Calculated properties

HSE06 on r2SCAN+rVV10 geometries predicts that a bilayer of WSiGeN4 (N-Ge-N-W-N-Si-N from the bottom) on MoSi2N4 in AbBcBbA CbBaBbC stacking (sites lettered from the bottom, anions in capitals, strained to a common lattice) (remark: not checked against measurements) has a theoretical E_gap of 2.15 eV.
r2SCAN+rVV10 predicts that cubic rocksalt (B1) ZnO doped with titanium on 4.17% of the cation sites, charge-balanced by vacancies on 4.17% of the cation sites (no applied stress, one SQS realization with cell contents Zn44Ti2O48) (remark: the same calculation in HSE06 missed its lab check) has a theoretical E_gap (counting any defect levels) of 1.75 eV.
HSE06 on r2SCAN+rVV10 geometries predicts that the P21/c monoclinic phase of ZrO2 with Sr dopants on 3.12% of cation sites and Ta co-dopants on 6.25% (no applied stress, one SQS realization with cell contents Zr29Ta2SrO64) (remark: not checked against measurements) has a theoretical E_gap (counting any defect levels) of 5.14 eV.
HSE06 on r2SCAN+rVV10 geometries gives sphalerite-structure AlN:(Be,Ge) with 25 at.% Be and 25 at.% Ge relative to all cations (no applied stress, one SQS realization with cell contents Al24Be12Ge12N48) (remark: this method missed its lab check) a theoretical E_gap (counting any defect levels) of 3.76 eV.
HSE06 on r2SCAN+rVV10 geometries gives wurtzite AlN with Mg on 8.33% of the cation sites and Hf on 8.33% of the cation sites ((0001) film at -1% biaxial strain, one quasi-random Al40Mg4Hf4N48 cell, uniform polarization reversal through the layered hexagonal structure) a theoretical E_gap (at the transition state) of 3.07 eV.
DD-PBE0 on r2SCAN+rVV10 geometries predicts that BaTiO3 (perovskite, 8 f.u. cell, 1 Nd in place of Ba, 1 Al in place of Ti) (SQS, no configurational averaging, zero stress, space group: R3m) (remark: not checked against measurements; 4f levels left out) has a theoretical E_gap of 3.64 eV.
LDA predicts that antipolar orthorhombic (Pbca) HfO2 with In on 6.25% of the cation sites and compensating vacancies on 1.56% of the O sites (clamped to the polar phase's (001) plane at -2% biaxial strain, in its own lowest orientation, one quasi-random Hf30In2O63 cell) (remark: not checked against measurements) has a theoretical E_gap (counting any defect levels) of 3.64 eV.
HSE06 on r2SCAN+rVV10 geometries gives layered hexagonal AlN alloyed with Ca and Hf (8.33% and 8.33% of the cation sublattice, respectively), flat layers imposed (in-plane cell vectors of the wurtzite phase's (0001) plane scaled by +1% biaxial strain, one special quasi-random Al40Ca4Hf4N48 cell) (remark: this method missed its lab check) a theoretical E_gap (counting any defect levels) of 2.91 eV.
LDA gives rock salt Al0.67Sc0.33N with Ca on 2.08% of the cation sites and Ti on 2.08% of the cation sites (stress-free, one quasi-random Al30Sc16TiCaN48 cell) (remark: the same calculation in HSE06 missed its lab check) a theoretical E_gap (counting any defect levels) of 0.78 eV.
HSE06 on r2SCAN+rVV10 geometries gives HfO2 (orthorhombic, Pbcn, non-polar) with 1.56% of the O sites left vacant without charge compensation (epitaxially constrained to the polar phase's 0% biaxially strained (001) plane, in its own most stable orientation, Hf32O63 cell) (remark: not checked against measurements) a theoretical E_gap (counting any defect levels) of 2.79 eV.
HSE06 on r2SCAN+rVV10 geometries predicts that layered hexagonal ZnO, held flat, with Sc substituted on 12.5% of cation sites and 6.25% of cation sites left vacant for charge compensation (no applied stress, one SQS realization with cell contents Zn39Sc6O48) (remark: this method missed its lab check) has a theoretical E_gap (counting any defect levels) of 3.07 eV.
HSE06 on r2SCAN+rVV10 geometries gives wurtzite-type ZnS with calcium substituted on 16.7% of the cation sites (unstressed, one Zn40Ca8S48 SQS, +P to −P along the lowest unconstrained path located, 48 f.u. switched) a theoretical E_gap (at the transition state) of 3.24 eV.